{"compound": "amorphous In-Ga-Zn oxide (In:Ga:Zn = 1:3:2)", "system": "Ga atom (bonded to 4 O; 3.78 Å from the defect) at an O vacancy holding one H (charge +1; as H on metal; the missing O was bonded to 1 In, 1 Ga and 1 Zn; nearest metals Zn at 1.8 Å, In at 2.2 Å, Ga at 2.7 Å, Zn at 3.3 Å and Zn at 3.7 Å)", "method": "DFT-r2SCAN", "remark": "such values missed their lab check; a learned potential made the glass", "NQCC C_Q for Ga-71 [MHz]": -9.6, "asymmetry parameter η of the electric field gradient tensor": 0.57}
{"compound": "low-density amorphous InGaZnO4 (4.75 g/cm³)", "system": "Ga atom (bonded to 4 O at 1.84 to 1.85 Å), undefected host, quenched structure no. 1", "method": "r²SCAN with semicore states", "remark": "such values missed their lab check; a learned potential made the glass", "NQCC C_Q for Ga-71 [MHz]": -7.8}